DFT results

1. Sr2TaP2 in Ibam: r2SCAN computed energy gap 0.00 eV
2. Ga3CrTe6 in Cm: r2SCAN+rVV10 magnetization M 0.30 μB/atom
3. SiB2CS2 in R3m: r2SCAN+rVV10 volumetric mass density 2.75 g/cc, energy above the convex hull of competing phases 43 meV per atom, atomization energy per atom 5.63 eV atom⁻¹
4. Sc4Si in Cmcm: r2SCAN (remark: the magnetic order is undecided) largest atomic magnetic moment 0.29 μ_B, μ_0M 0.19 T, spin polarization ratio at the Fermi energy (absolute value) 15 %, ferromagnetic stabilization energy relative to the lowest competing magnetic order 2 meV per magnetic atom
5. YZr2Te3 in Imm2: r2SCAN+rVV10 (remark: the magnetic order is undecided) largest atomic magnetic moment 0.20 μ_B, μ_0M 0.00 T, spin polarization ratio at the Fermi energy (absolute value) 30 %, ferromagnetic stabilization energy relative to the lowest competing magnetic order 0.0 meV per magnetic atom
6. Fe9Ni2Pt5 in P4/mmm: r2SCAN volumetric mass density 12.64 g/cc, energy above the convex hull of competing phases 19 meV per atom, atomization energy per atom 5.22 eV atom⁻¹, electronic density of states at the Fermi level N(E_F) 0.59 per eV per atom
7. Mn5Si3C in P6_3/mcm, (11-22) surface: r2SCAN E_vac − E_F 4.41 eV
8. ScNiSi2 in Cmcm: r2SCAN magnetization M 0.00 μB/atom
9. SrMoC in P4/nmm: r2SCAN volumetric mass density 4.39 g/cc, atomization energy per atom 4.87 eV atom⁻¹
10. ZrMo2O7 in P2_1/c: r2SCAN+rVV10 volumetric mass density 5.50 g/cc, energy above the convex hull of competing phases 63 meV per atom, atomization energy per atom 6.36 eV atom⁻¹, electronic density of states at the Fermi level N(E_F) 0.20 per eV per atom
11. LiHg2Ni4AlO8 in P2/m: r2SCAN+U shear modulus 35 GPa, tensile modulus 97 GPa
12. Rb2PdCr2Te4 in Fddd: HSE06 computed energy gap 1.26 eV
13. Sc2TiCoC3 in P4/mmm, double counting: fixed, bands: r2scan, kelvin: 600: r2SCAN+DMFT at 600 K with a fixed double counting, paramagnetic gap in the paramagnetic DMFT spectral function 0.0 eV, largest persistent on-site moment along one axis in the paramagnetic DMFT solution 0.85 μ_B, largest single-axis instantaneous local moment from dynamical mean-field theory 1.58 μ_B
14. Ag2PtZrO5 in P4/mcc: r2SCAN formation energy per atom -1.30 eV atom⁻¹
15. LaMnAlO4 in P1: r2SCAN+U volume per atom 11.3 Å^3/atom
16. BeSi2O5 in P-1: HSE06 computed smallest direct gap 7.74 eV
17. Ti2B in I4/mcm: r2SCAN volume per atom 12.6 Å^3/atom
18. Mn4Si2B in I4/mmm: r2SCAN largest atomic magnetic moment 3.44 μ_B, μ_0M 0.00 T, spin polarization ratio at the Fermi energy (absolute value) 0.00 %, ferromagnetic stabilization energy relative to the lowest competing magnetic order -93 meV per magnetic atom
19. Cr2RuSb6 in I4/mmm: r2SCAN+rVV10 volumetric mass density 7.47 g/cc, energy above the convex hull of competing phases 240 meV per atom, atomization energy per atom 3.36 eV atom⁻¹, electronic density of states at the Fermi level N(E_F) 0.41 per eV per atom
20. Zr3Se5 in P-1: r2SCAN+rVV10 volumetric mass density 5.76 g/cc, energy above the convex hull of competing phases -7 meV per atom, atomization energy per atom 5.53 eV atom⁻¹, electronic density of states at the Fermi level N(E_F) 0.34 per eV per atom
21. Li3MgBiTe in R3m: r2SCAN+rVV10 incompressibility 31 GPa
22. La2NbO4 in I4/m: r2SCAN+rVV10 formation energy per atom -3.26 eV atom⁻¹
23. PdTaBO6 in P-1: r2SCAN volumetric mass density 7.20 g/cc, energy above the convex hull of competing phases 44 meV per atom, atomization energy per atom 5.98 eV atom⁻¹
24. Y3AlN4 in P-421c: r2SCAN formation energy per atom -1.55 eV atom⁻¹
25. Dy2Mn3Co7 in P-6m2: r2SCAN volume per atom 14.5 Å^3/atom
26. ThScAu2InSn in I-4: HSE06 computed energy gap 0.24 eV
27. YMo in R-3m: r2SCAN volume per atom 25.2 Å^3/atom
28. Mn3FeGe3 in P-31m: r2SCAN (remark: the magnetic order is undecided) largest atomic magnetic moment 3.48 μ_B, μ_0M 1.35 T, spin polarization ratio at the Fermi energy (absolute value) 20 %, ferromagnetic stabilization energy relative to the lowest competing magnetic order 3 meV per magnetic atom
29. Zr3MoN5 in Pnma: r2SCAN magnetization M 0.00 μB/atom
30. Ga2Ge3Bi5 in P1: r2SCAN+rVV10 formation energy per atom 0.06 eV atom⁻¹
31. Nb4Mn8Sn3Ge in Pm-3m: r2SCAN largest atomic magnetic moment 3.43 μ_B, μ_0M 0.99 T, spin polarization ratio at the Fermi energy (absolute value) 31 %, ferromagnetic stabilization energy relative to the lowest competing magnetic order 153 meV per magnetic atom
32. BiIn3Te6 in R3m: r2SCAN+rVV10 magnetization M 0.00 μB/atom